β-Al0.25In0.25Ga1.5O3/β-AlGa0.5In0.5O3 heterojunction grown on β-Ga2O3(010) | a dielectric-dependent hybrid+SOC (remark: this method failed a lab check: barrier for holes) | hole barrier from the first layer into the second 0.0777 eV
β-Al0.5In0.25Ga1.25O3/β-Al0.5Ga1.5O3 on β-Al0.5Ga1.5O3(001) | a dielectric-dependent hybrid+SOC (remark: this method failed a lab check: barrier for holes) | hole barrier from the first layer into the second 0.0671 eV